Calculated properties

We ran WC on HfZr$_2$Ti$_2$N$_5$ (R$\bar{3}$m) and found that its density of states N(E) averaged over approximately E$_F$ ± 0.2 eV is 0.375 states/eV per atom.
We ran DFT-PBEsol on rock-salt YBi (Fm$\bar{3}$m) and found that its density of states N(E) averaged over approximately E$_F$ ± 0.2 eV is 0.153 states/eV per atom, its avg. Fermi velocity v$_F$ is 7.469 10⁵ m/s, its VRH shear modulus G is 32.56 GPa, its Young's modulus (Voigt–Reuss–Hill average) is 82.63 GPa, its C11 is 146.6 GPa and its C12 is 16.20 GPa.
When a two-dimensional crystal of CrTaS$_4$ is calculated with DFT-PBEsol (remark: not the ground state), the density of states N(E) averaged over approximately E$_F$ ± 0.2 eV is 0.506 states/eV per atom, the spin polarisation near the Fermi level is 39.05 % and the highest spin moment of any atom is 2.434 Bohr magnetons.
We ran DFT-r2SCAN on EuPtBi (P-6m2) (at 2 GPa) (remark: doubtful: the cell isn't fully relaxed) and found that its density of states N(E) averaged over approximately E$_F$ ± 0.2 eV is 1.589 states/eV per atom, its avg. Fermi velocity v$_F$ is 1.461 10⁵ m/s, its spin polarisation near the Fermi level is 81.02 % and its highest spin moment of any atom is 6.453 Bohr magnetons.
We ran DFT-PBEsol on RuCo$_3$GeSi$_3$ (R3) ((0001)-plane biaxial strain: +1.5%) and found that its density of states N(E) averaged over approximately E$_F$ ± 0.2 eV is 0.640 states/eV per atom, its spin polarisation near the Fermi level is -44.89 %, its highest spin moment of any atom is 0.262 Bohr magnetons, its strain energy E$_s$ is 5.910 meV/atom and its mean in-plane normal stress in the tension-positive convention is 5.193 GPa.
We ran WC on Pd$_5$InAs (P4/mmm) and found that its density of states N(E) averaged over approximately E$_F$ ± 0.2 eV is 0.178 states/eV per atom.
We ran revTPSS on Cu5AuSn2 (Amm2) and found that its density of states N(E) averaged over approximately E$_F$ ± 0.2 eV is 0.257 states/eV per atom.
We ran DFT-PBEsol on W$_3$Ge$_2$Si$_4$ (Fmm2) ((010)-plane biaxial strain: -1.6%) and found that its density of states N(E) averaged over approximately E$_F$ ± 0.2 eV is 0.102 states/eV per atom, its strain energy E$_s$ is 13.20 meV/atom and its mean in-plane normal stress in the tension-positive convention is -9.777 GPa.